Simulation summary

Formula	Space group	Method	Lowest zone-center optical phonon frequency (negative if imaginary) [cm^-1]
cubic AlNiP	#216	MACE-MPA-0 (machine-learned potential)	221.7
Mg5S4Se	I4/mmm	PET-OMat-S (machine-learned potential)	78.16